Computed values

When cubic sodium aluminum fluoride (Fm-3m) is calculated with SCAN, the electron effective mass m* is 0.58 m₀. When ferruccite (NaBF4) (Cmcm) is calculated with r2SCAN meta-GGA, the electron effective mass m* is 0.63 m₀. When tetragonal CsPbClBr2 (P4/mmm) is calculated with PBE+D3, the electron effective mass m* is 0.21 m₀. We ran DFT (PBEsol) on rhombohedral lithium metaarsenate (R-3c) (+1.5% isotropic strain within the (0001) plane) and found that its electron effective mass m* is 0.42 m₀. We ran DFT (PBEsol) on monoclinic La4O4SSe (P2/m) (+1.2% isotropic strain within the (001) plane) (remark: doubtful) and found that its electron effective mass m* is 0.90 m₀. We ran DFT (PBE) on T2-MgAl2C2 (+1.2% isotropic strain within the (0001) plane) and found that its electron effective mass m* is 0.37 m₀. We ran MS2 on T1-phase NaNbO3 (Cmcm) (-1.5% biaxial strain in the (001) plane) (remark: doubtful) and found that its electron effective mass m* is 0.44 m₀. When LaBiGa2O6 (P4/mmm) (at 9 GPa) is calculated with DFT (PBE) (remark: doubtful), the electron effective mass m* is 0.43 m₀. When rhombohedral Ga3ScO6 (R3) is calculated with DFT (PBE), the electron effective mass m* is 0.31 m₀. We ran r2SCAN meta-GGA on orthorhombic Zn5SSe2Te2 (Imm2) and found that its electron effective mass m* is 0.13 m₀. When rhombohedral BaTiO3 (R3m) (+2% biaxial strain in the (0001) plane) is calculated with AM05, the electron effective mass m* is 2.04 m₀. Experimentally, BaTiO3 (P4mm) has an electron mass of 6.5 m_e (n-type). When hexagonal W3MoS8 (P-6m2) is calculated with r2SCAN meta-GGA, the electron effective mass m* is 0.56 m₀. When trigonal Mg2ZnO3 (P3m1) (-0.8% isotropic strain within the (0001) plane) is calculated with r2SCAN meta-GGA, the electron effective mass m* is 0.33 m₀. We ran PBEsol+D3(BJ) on trigonal InGaSe2 (P3m1) and found that its electron effective mass m* is 0.09 m₀. We ran DFT-LDA on tetragonal ZrOS (P4/nmm) (-3.6% biaxial strain in the (110) plane) and found that its electron effective mass m* is 0.39 m₀. We ran DFT (PBEsol) on tetragonal PbZnZr2O6 (P4/mmm) (remark: doubtful: the gap is so narrow that the bands may be inverted) and found that its electron effective mass m* is 0.39 m₀. When rhombohedral LaScB2O6 (R-3) (uniaxially strained by +1.5% along [11-20]) is calculated with DFT (PBEsol) (remark: doubtful), the electron effective mass m* is 2.66 m₀. When cubic Ge2ZrTiO6 (Fm-3m) is calculated with rSCAN, the electron effective mass m* is 0.29 m₀. When triclinic vanadium(V) oxide (P-1) (+1% isotropic strain within the (100) plane) is calculated with PBE+D3(BJ) (remark: doubtful), the electron effective mass m* is 3.20 m₀. When monoclinic HZO (Pc) (+2% (100) biaxial strain, out-of-plane dimension fixed) is calculated with DFT (PBEsol), the electron effective mass m* is 1.37 m₀. We ran r2SCAN meta-GGA on Cd3Hg3Be5ZnS12 (P31m) (-3% biaxial strain in the (0001) plane) and found that its electron effective mass m* is 0.20 m₀. We ran DFT (PBEsol) on rhombohedral ScInGa2O6 (R3) (uniaxially strained by -3.6% along [1-100]) and found that its electron effective mass m* is 0.30 m₀. When orthorhombic Pb2SbNbO6 (Amm2) (+2.4% isotropic strain within the (001) plane) is calculated with DFT (PBEsol), the electron effective mass m* is 0.63 m₀. When trigonal BaPb2S3 (P-3m1) is calculated with RPBE, the electron effective mass m* is 0.24 m₀. We ran LAK on NaInO2 (R-3m) (-1% uniaxial strain along [11-20]) and found that its electron effective mass m* is 0.30 m₀. We ran DFT-LDA on orthorhombic CaHf2O5 (Cmcm) (+1.5% (001) biaxial strain, out-of-plane dimension fixed) and found that its electron effective mass m* is 1.83 m₀. When trigonal Hf3S4Se2 (P-3m1) is calculated with rVV10, the electron effective mass m* is 0.62 m₀. We ran r2SCAN meta-GGA on HgZnS2 (Cm) (+1.6% biaxial strain in the (001) plane, other dimensions held) and found that its electron effective mass m* is 0.10 m₀. When monoclinic Ga4TeSeS2 (Pm) is calculated with PBEsol+SOC, the electron effective mass m* is 0.32 m₀. We ran MS2 on tetragonal Y2GaInN4 (I-4m2) and found that its electron effective mass m* is 0.22 m₀. When gallium arsenide (P = 3 GPa) is calculated with PBE+D3(BJ), the electron effective mass m* is 0.04 m₀. As measured, GaAs (F-43m) at ambient pressure has an electron mass of 0.07 m_e (300 K). We ran TPSS on rhombohedral CdInAlO4 (R3m) (uniaxially strained by +2% along [0001]) (remark: doubtful: the differences between the cells may be largely numerical noise or rounding) and found that its electron effective mass m* is 0.20 m₀.